In5PAsSb3 (Imm2), neutral In vacancy (site 3 of 5), 30-atom cell, from the pure elements by SG4 (remark: doubtful: it includes the strain energy of another functional's geometry) -> formation energy E<sub>f</sub> 2.24 eV
PbLa<sub>2</sub>I<sub>2</sub> (No. 164), neutral Pb-site vacancy, 35-atom host supercell, chemical potentials taken from the elemental phases by rVV10 (remark: doubtful) -> formation energy E<sub>f</sub> 2.55 eV
BeTi (Pm-3m), neutral Ti vacancy, 64-atom cell, Be-rich by BEEF-vdW (remark: doubtful) -> formation energy E<sub>f</sub> 2.27 eV
NiCo<sub>3</sub> (No. 194), neutral Co-site vacancy, Co-rich environment, 24 atoms per supercell by HSE06 hybrid DFT (remark: doubtful: it includes the strain energy of another functional's geometry) -> formation energy E<sub>f</sub> 0.51 eV
VKCl<sub>6</sub> (No. 216), neutral K-site vacancy, 32-atom host supercell, chemical potentials taken from the elemental phases by DFT-LDA (remark: doubtful: it includes the strain energy of another functional's geometry) -> formation energy E<sub>f</sub> 5.26 eV
Al<sub>3</sub>Ta<sub>5</sub> (No. 69), neutral Ta-site vacancy (11-fold site), Al-rich environment, 32 atoms per supercell by HSE06 hybrid DFT (remark: doubtful: it includes the strain energy of another functional's geometry) -> formation energy E<sub>f</sub> 2.83 eV
Al<sub>4</sub>GaAu<sub>3</sub>La<sub>2</sub> (No. 115), neutral La-site vacancy, 30-atom host supercell, chemical potentials taken from the elemental phases by PET-OMat-S (machine-learned potential) -> formation energy E<sub>f</sub> 3.76 eV
W<sub>3</sub>NbS<sub>2</sub>Se<sub>6</sub> (No. 44), neutral Se antisite on the S site, 24-atom host supercell, chemical potentials taken from the elemental phases by HSE06+D3(BJ) (remark: doubtful: it includes the strain energy of another functional's geometry) -> formation energy E<sub>f</sub> 0.42 eV
ZnHg<sub>4</sub>Se<sub>2</sub>Te<sub>3</sub> (No. 8), neutral Hg-site vacancy (site 2 of 4), 30-atom host supercell, chemical potentials taken from the elemental phases by HSE06 hybrid DFT (remark: doubtful: it includes the strain energy of another functional's geometry) -> formation energy E<sub>f</sub> 1.67 eV
Cd<sub>3</sub>Mg<sub>3</sub>S<sub>4</sub>Te<sub>2</sub> (No. 8), neutral Te-site vacancy (next to 3 Cd and 1 Mg), 36-atom host supercell, chemical potentials taken from the elemental phases by PET-OMat-S (machine-learned potential) -> formation energy E<sub>f</sub> 1.65 eV
Zn<sub>4</sub>Sc<sub>2</sub>MgCa (No. 166), neutral Sc antisite on the Zn site (next to 3 Ca, 1 Mg, 4 Sc and 6 Zn), 32-atom host supercell, chemical potentials taken from the elemental phases by DFT-LDA (remark: doubtful: it includes the strain energy of another functional's geometry) -> formation energy E<sub>f</sub> 1.05 eV
Al<sub>2</sub>CuAu<sub>4</sub>Mg (No. 166), neutral O in an interstitial position, 32-atom host supercell, chemical potentials taken from the elemental phases by SevenNet-l3i5 (machine-learned potential) -> formation energy E<sub>f</sub> -2.36 eV
Cu<sub>6</sub>Pt<sub>5</sub> (No. 1), neutral B in an interstitial position, Pt-rich environment, 33 atoms per supercell by BEEF-vdW (remark: doubtful: it includes the strain energy of another functional's geometry) -> formation energy E<sub>f</sub> 0.79 eV
Ag5Al (Cmmm), neutral Ag vacancy (site 1 of 3), 36-atom cell, Ag-rich by HSE06 hybrid DFT (remark: doubtful: it includes the strain energy of another functional's geometry) -> formation energy E<sub>f</sub> 0.60 eV
Nb7Ru (I4/mmm), neutral Nb vacancy (site 3 of 3), 32-atom cell, Nb-rich by r2SCAN+D3(BJ)+SOC (remark: doubtful: it includes the strain energy of another functional's geometry) -> formation energy E<sub>f</sub> 3.82 eV
SnGe7 (C2/m), neutral Ge interstitial, 32-atom cell, Ge-rich by HSE06 hybrid DFT (remark: doubtful: it includes the strain energy of another functional's geometry) -> formation energy E<sub>f</sub> 3.61 eV